crystal	space group	system	method	result
orthorhombic NaLiIn2Se4	C2221	-	HSE06@PBE	calculated band gap 2.33 eV
orthorhombic ordered Ti0.5Hf0.5O2	Cmmm	-	DFT-PBE	volume 11.7 Å³/atom
hexagonal PbCdSe2	P-6m2	-	PBE+D3(BJ)	formation energy -0.25 eV/atom
trigonal Ga3PAs2	P3m1	at 6 gigapascals	DFT-PBE	lattice constant a 3.890 Å; lattice constant c 19.28 Å; density 5.126 g/cm³; mean distance to the nearest neighbour 2.379 Å; shortest distance from P to its first shell of neighbours 2.338 Å; longest distance from P to its first shell of neighbours 2.367 Å